| compound | case | method | remark | iridium 4f7/2 electron binding energy below the Fermi level after calibration against a single experimental peak [eV] | ΔBE(Ir 4f7/2) vs. the substrate peak [eV] |
|---|---|---|---|---|---|
| Ir(111) surface with a 1/4 ML (2×2) oxygen overlayer in fcc hollow sites | surface Ir atom (bonded to O and 9 Ir, and to O of the adsorbate; 1.2 Å below the adsorbate-free surface's top heavy atom; one of 4 alike) beside reacted O3 (split into O2 (on Ir) and O (on Ir)), coverage 0.98 per nm² | PBEsol ΔSCF on r²SCAN+rVV10 geometries | other products may be lower | 61.00 | 0.19 |